{"compound": "Fe2Pd5", "space_group": "C2/c", "method": "r²SCAN", "elastic constant (C44) [GPa]": 41.0, "elastic constant (C55) [GPa]": 68.9, "elastic constant (C66) [GPa]": 46.4, "elastic constant (C15) [GPa]": 12.7, "elastic constant (C25) [GPa]": -16.7, "elastic constant (C35) [GPa]": 9.1}